{"formula": "magnesium tin nitride (MgSnN₂)", "sg": "Fd3̄m, #227", "case": "Al_Sn", "xc": "r²SCAN+rVV10, against HSE06's band edges", "aluminum acceptor ionization energy [eV]": 0.34, "min(ET − EV, EC − ET) for the deepest defect level [eV]": 0.34}